DFT results

Q: What does HSE06 give for a neutral C vacancy (next to 6 Ti) in Ti3WAl2C2 in P3m1 (32-atom cell)?
A: The electronic density of states near the Fermi level (within about 0.4 eV) is 0.345 states/eV per atom.